Compound & Symmetry & Method & Atomic volume [Å3/atom] \\
\hline
LaCu$_{2}$SbS$_{4}$ & P2$_{1}$ & PBE & 22.4 \\